Ti₂ScBa₃O₉ (P3̄m1), V_Ba⁰ defect (site 1 of 2), 30-atom cell, chemical potentials of the pure elements / SOGGA (remark: doubtful: it includes the strain energy of another functional's geometry) / E_form 10.0 eV